DFT results

Crystal & Symmetry & Case & Functional & E_surf [J m-2] \\
\hline
monoclinic Cu2ZnSiTe2S2 & C2, No. 5 & (13-1) slab & r2SCAN+rVV10 & 0.57 \\
orthorhombic CaAgZn & Pnma, No. 62 & (210) slab & r2SCAN meta-GGA & 0.83 \\